Calculated properties

hexagonal Al2PI [P-6m2, hexagonal], lattice fixed to that of Al2PBr; LDA; electronic density of states near the Fermi level (within about 0.2 eV): 0.339 states/eV per atom
orthorhombic SrFe2Ge2O7 [Cmcm, orthorhombic]; r²SCAN; magnetization M: 0.00 μB per atom
HfSnO4 [Cmmm], -0.5% uniaxial strain along [010]; GGA-PBE; maximum first-shell bond length around oxygen: 2.098 Å; strain averaged over the two transverse directions: 0.054 %
rhombohedral hafnium titanium oxide HfTiO4 [R-3m, rhombohedral]; r²SCAN; unit-cell parameter a: 3.500 Å; cell parameter along the c axis: 16.88 Å; theoretical density: 8.079 g/cm3; mean nearest-neighbour distance: 2.098 Å; vs lab value: HfTiO4 (Pbcn): density 7.21 g/cm³
tetragonal InBP2 [P-4m2, tetragonal]; GGA-PBEsol; Voigt–Reuss–Hill shear modulus: 55.31 GPa; aggregate Young's modulus Y (VRH): 140.3 GPa; single-crystal elastic constant C11: 176.9 GPa; single-crystal elastic constant C12: 39.54 GPa; single-crystal elastic constant C13: 70.43 GPa; single-crystal elastic constant C33: 201.6 GPa
hexagonal manganese iron arsenide MnFeAs [P-62m, hexagonal]; GGA-PBEsol; electronic density of states near the Fermi level (within about 0.2 eV): 0.569 states/eV per atom; DOS spin polarization near E_F: -64.75 %; maximum local spin moment: 2.951 μ_B; vs lab value: MnFeAs (Cu2Sb type, P4/nmm): ordered moment 3.6 μB (for Mn, M(II) site, mainly Mn)
hexagonal tungsten tin sulfide WSnS4 [P-6m2, hexagonal]; r2SCAN+rVV10 (remark: doubtful: the gap is so narrow that the bands may be crossed or inverted); calculated E_gap: 0.13 eV
antiperovskite Sr3SnO [Pm-3m], -3% uniaxial strain along [110]; PET-MAD-S 1.6 (machine-learned potential); lowest zone-centre optic mode frequency (negative when imaginary): 86.50 cm⁻¹